Simulation summary

At the vdW-DF2 level, gold replacing silver in ZnAgMg2Ba [I4mm, #107] (1 out of 9) (remark: doubtful: it includes the strain energy of another functional's geometry) shows a substitutional energy of -1.0 eV. At the HSE06 hybrid DFT level, a (100)-oriented Ni2CoMo surface [I4/mmm, #139] (7.0 Å thick) (remark: doubtful: it includes the strain energy of another functional's geometry) shows a surface energy γ of 2.8 J/m². At the r2SCAN meta-GGA level, a (100)-oriented FeNi3 surface [P4/nmm, #129] (4.9 Å thick) shows a mean NN distance of 2.388 Å, a film thickness measured between the outermost atomic centers of 3.673 Å and a closest atom–atom distance of 2.378 Å. At the r2SCAN meta-GGA level, zirconium replacing scandium (4-fold site) in AgSc5Se8 [I-4m2, #119] (1 out of 10) shows a substitutional energy of 1.8 eV. According to vdW-DF3-opt2, a (010)-oriented SnPdZr surface [Pnma, #62] (9.0 Å thick) has an electronic DOS in a window of about ±0.2 eV centered on the Fermi energy of 0.845 states/eV per atom. At the DFT-LDA level, a (10-10)-oriented GaAg2Ca surface [R-3m, #166] (6.5 Å thick) shows a work function Φ of 3.6 eV. At the HSE06 hybrid DFT level, germanium replacing arsenic in Cu2K4AsSb [Amm2, #38] (1 out of 4) shows a calculated maximum bandgap in the neighbourhood of the Fermi energy of 0.318 eV, a calculated energy of the lowest unoccupied state relative to the highest occupied state of 0.300 eV, a total spin moment per cell of 1 μB and a maximum spin magnetic moment on a single atom of 0.208 μB. At the DFT (PBEsol) level, Ag4In2B2PSe7 [P1] (far pair) shows an E_int of the pair (< 0 for attraction) of -0.018 eV. According to optB88-vdW, silicon replacing molybdenum in 3R-molybdenum disulphide [R3m, #160] (1 out of 12) (remark: doubtful: the moment doesn't fit the electron count, so bands are partly filled on this k-mesh) has a total spin moment per cell of 1.629 μB and a maximum spin magnetic moment on a single atom of 0.206 μB. At the r2SCAN meta-GGA level, a (100)-oriented CoIr2Ru surface [I4/mmm, #139] (7.5 Å thick) shows a magnetic moment of 0.9 Bohr magnetons per atom. At the r2SCAN+D3(BJ) level, a (11-20)-oriented ZnHg3CdTe5 surface [R3m, #160] (6.8 Å thick) shows a calculated E_gap of 1.3 eV. According to HSE06 hybrid DFT, CdCu2SiS2Te2 [Fmm2, #42] has a volume per atom of 24 Å3/atom. At the DFT (PBEsol) level, a neutral Ni vacancy (next to 12 Ni) in Ni7Al [Fm-3m] (32-atom cell) shows an electronic DOS in a window of about ±0.4 eV centered on the Fermi energy of 1.262 states/eV per atom, a DOS spin polarization near EF of -41.07 %, a total spin moment per cell of 11.88 μB and a maximum spin magnetic moment on a single atom of 0.598 μB. According to HSE06 hybrid DFT, Sn substituting for Ge (site 3 of 6) in Ge6SSeTe4 [P3m1] (4.17% Sn) has a calculated maximum bandgap in the neighbourhood of the Fermi energy of 0.551 eV and a calculated energy of the lowest unoccupied state relative to the highest occupied state of 0.551 eV. At the DFT (PBEsol) level, the (101) surface of AgBiOSe [P4/nmm] (11.0 Å film) shows an E_vac − E_VBM of 4.9 eV. According to DFT (PBEsol), a film, in (010) orientation, of NaGaO2 (sodium gallate) (~7 Å thick) has an electron affinity χ of 3.4 eV.